formula, case, functional, remark, energy of adsorption (negative = exothermic) [eV]
Ni(dmap)2 adsorbed on Ni/Si-terminated NiSi(111) precovered with 13.0 Si per nm², "1.54 nm² cell, dmap: 1-dimethylamino-2-propoxide", rev-vdW-DF2, this method missed its lab check on clean surfaces; the search may have missed a lower arrangement of the layer, -1.75